Calculated properties

1. SrTeSe$_2$ [Pm, No. 6]: r2SCAN+SOC (remark: The undoped crystal's own electrons and holes change the coefficient by 10 μV/K or more up to 10¹⁸ per cm³ at 600 K and up to 10¹⁹ at 900 K, and the second set's often at heavier doping and lower temperature too. Those values, of which some even have their sign reversed, hang on the gap, and on giving electrons and holes the same relaxation time. r2SCAN usually makes a gap too narrow. HSE06 gives these bands a gap of 0.78 eV) intrinsic Seebeck coefficient along the direction of highest electrical conductivity at 300 K -276 uV/K, intrinsic Seebeck coefficient along the direction of highest electrical conductivity at 600 K -194 uV/K, intrinsic Seebeck coefficient along the direction of highest electrical conductivity at 900 K -180 uV/K, Seebeck coeff. (intrinsic, 2nd most conductive direction, 300 K) -178 uV/K, Seebeck coeff. (intrinsic, 2nd most conductive direction, 600 K) -134 uV/K, Seebeck coeff. (intrinsic, 2nd most conductive direction, 900 K) -156 uV/K
2. Gd$_3$YO$_6$ [R-3, No. 148], temp. 600 K: r2SCAN a-axis κ$_{ph}$ within one 100 nm crystallite 3.3 W m-1 K-1, lattice contribution to the thermal conductivity along b within one grain of size 100 nm 3.3 W m-1 K-1, lattice thermal conductivity along the c axis within a single 100 nm grain 3.0 W m-1 K-1
3. C$_8$H$_{16}$Au$_2$N$_8$Zn [C2/m, No. 12], negative charge carriers (e⁻): HSE06+SOC S at carrier concentration 1e+18 cm⁻³ and T = 600 K -626 uV/K, S at carrier concentration 1e+19 cm⁻³ and T = 600 K -428 uV/K, S at carrier concentration 1e+20 cm⁻³ and T = 600 K -231 uV/K, S at carrier concentration 1e+21 cm⁻³ and T = 600 K -34 uV/K
4. aluminum chloride [C2/m], holes in the valence band: r2SCAN+SOC S at carrier concentration 1e+18 cm⁻³ and T = 600 K 761 uV/K, S at carrier concentration 1e+19 cm⁻³ and T = 600 K 563 uV/K, S at carrier concentration 1e+20 cm⁻³ and T = 600 K 368 uV/K, S at carrier concentration 1e+21 cm⁻³ and T = 600 K 193 uV/K